DFT results

r2SCAN gives Hf2CuSi4 (Cmcm, #63) a heat of formation of -0.52 eV atom⁻¹.
r2SCAN predicts that Nb3Mo3AlSn (R3) has a heat of formation of -0.21 eV atom⁻¹.